Calculations on Bi₃Se₃O [P6₃/m, #176] with SevenNet-0 (machine-learned potential) (remark: without LO-TO splitting) yield a maximum zone-center phonon frequency (no LO-TO splitting) of 303 1/cm.